Calculated properties

A (10-14)-oriented surface of rhombohedral MnHfO3 (manganese hafnium oxide) [R-3, rhombohedral] (O termination above 2 O) was studied in r²SCAN+U, where its filled surface states above valence top equals 0.19 eV, its empty surface states below conduction bottom equals 0.47 eV and its tensile surface stress averaged over directions equals 1.9 N/m.
Within r²SCAN with HSE06 band edges, a missing arsenic atom (v_{As}) in chalcopyrite BeSiAs2 is found to have a transition level above valence band (+1/0) of 0.64 eV, a transition level below conduction band (+1/0) of 1.02 eV, a transition level above valence band (0/-1) of 1.30 eV and a transition level below conduction band (0/-1) of 0.36 eV.